Computed values

(001)-oriented orthorhombic Fe₃Ni₂ surface (Pmna), 11.3 Å thick film by BEEF-vdW -> work function φ 4.75 eV